Simulation summary

compound; space group; method; result
GdCo₄B₄; P4₂/nmc; DFT-r2SCAN; "μ_Gd 6.96 μB; μ_Co 0.68 μB"
NaMgCrCl₆; P-31c; r2SCAN+U; μ_Cr 2.75 μB
NpBrCl₂; Cc; r2SCAN+U; μ_Np 3.71 μB
RbNaPa₂S₅; I4/mcm; r2SCAN+rVV10; μ_Pa 0.79 μB
K₃Na₃FeCl₈; C2/m; r2SCAN+U+rVV10; μ_Fe 3.65 μB
Gd₃OsAl₃Ge₂; P-62m; DFT-r2SCAN; "μ_Gd 7.07 μB; μ_Os -0.11 μB; μ_Ge -0.07 μB"
Ta₂CrB₆; P6/mmm; DFT-r2SCAN; μ_Cr 2.40 μB
Sr₈NiMn₂N₈; C2/m; DFT-r2SCAN; "μ_Ni -0.91 μB; μ_Mn 1.38 μB"
YZrAs; I4/mmm; DFT-r2SCAN; "μ_Y 0.12 μB; μ_Zr 0.03 μB"
Ba₃YMnS₆; R-3c; r2SCAN+rVV10; μ_Mn 3.84 μB
C₁₀H₂₆Cl₂N₆NiO₈; P-1; r2SCAN+rVV10; μ_Ni 1.69 μB
CrPd₃Pt₄; I4/mmm; DFT-r2SCAN; "μ_Cr 3.02 μB; μ_Pt 0.05 μB"
Li₂CuUS₄; P2/m; DFT-r2SCAN; "μ_Cu -0.18 μB; μ_U 1.40 μB"
La₅Co₂Te; I4/mcm; DFT-r2SCAN; μ_Co 0.79 μB
Co₂GaSe₄; Fd-3m; DFT-r2SCAN; "μ_Co 0.64 μB; μ_Ga 0.03 μB; μ_Se -0.06 μB"
Li₂CrTiS₄; P2/m; DFT-r2SCAN; "μ_Cr 2.66 μB; μ_Ti -0.69 μB"
Ba₂SrRuO₆; Fm-3m; DFT-r2SCAN; "μ_Ru 1.08 μB; μ_O 0.06 μB"
Ni₆Rh₂Zn; C2/m; DFT-r2SCAN; "μ_Rh 0.71 μB; μ_Zn -0.03 μB"
Na₄Np₃TiS₈; R-3m; DFT-r2SCAN; "μ_Np 3.59 μB; μ_Ti 1.00 μB"
RbCoSbCl₆; P312; r2SCAN+U+rVV10; "μ_Co 2.69 μB; μ_Cl 0.03 μB"
ScNb₄Mn₅; P4/mmm; DFT-r2SCAN; μ_Sc -0.48 μB
K₃Y₃PuS₈; R-3m; r2SCAN+rVV10; μ_Pu 4.00 μB
SrNpBr6; R-3; r2SCAN+U; μ_Np 2.99 μB
KPu(SO₄)₂; P-1; DFT-r2SCAN; μ_Pu 4.52 μB